{"compound": "4H-SiC", "space_group": "P6_3mc", "system": "Mg_Si–Ti_Si complex, polytype 4H, defect charge -2, local symmetry C1", "method": "r²SCAN", "mean distance from Mg to 4 C neighbours (for the defect's Mg) [Å]": 2.081, "net spin moment [μB]": 0}